Calculated properties

| crystal | symmetry | case | functional | result |
|---|---|---|---|---|
| YSnSe2O | P4/nmm | neutral Se vacancy (4-fold site), 30-atom cell | HSE06+D3(BJ) | density of states within about 0.4 eV of the Fermi level 0.103 states/eV per atom |
| SnAu4Mg2 | No. 12 | - | PBEsol | lattice constant a 8.478 Å; lattice constant b 4.473 Å; lattice constant c 14.00 Å |